Computed values

At the r2SCAN meta-GGA level, wurtzite-derived Mg2N3P (biaxial ε_∥ = -1%, (100) plane) shows a softest optical mode frequency at q = 0 (negative if unstable) of 249.2 cm-1, an orientation-averaged phonon thermal conductivity at 300 K of 28.28 W m-1 K-1 and an isotropic average of the lattice thermal conductivity tensor at 300 K in the absence of isotopic disorder of 29.02 W m-1 K-1. At the rSCAN level, CuMgPd2 (space group No. 123) (in the unit cell of MgPtPd2) shows a density of electronic states g(E) within roughly 0.2 eV on either side of the Fermi level of 0.388 states/eV per atom and a ⟨v_F⟩ of 6.967 10⁵ m/s. According to r2SCAN meta-GGA, CuAu2Zn (space group P4mm) has a ρ_0λ within the basal plane of 8.720 10⁻¹⁶ Ω m² and a c-axis resistivity–mean free path product of 9.876 10⁻¹⁶ Ω m². According to PET-OMat-S (machine-learned potential), AgCuF6 (space group No. 149) ([11-20]–[1-100] shear strain: +2.4%) (remark: without LO-TO splitting) has a top zone-centre optical mode of 475 cm-1.